DFT results

With PBEsol on HSE06 geometries, we obtain for the complex formed by N incorporated on the O sublattice and Ga incorporated on the Mg sublattice (N_{O}–Ga_{Mg}) in B1 magnesia (charge +1, spin 1/2, about C2v symmetry, nucleus: Mg with 5 O at 2.04 to 2.13 Å and 1 N at 2.17 Å, 2.17 Å from the atom with the most spin, mean of 4 alike) (remark: the isotropic part lacks core polarization) a ²⁵Mg Fermi contact term a_iso of 0.38 MHz and an anisotropic ²⁵Mg hyperfine coupling constant b (A∥ = a + 2b) of -0.81 MHz.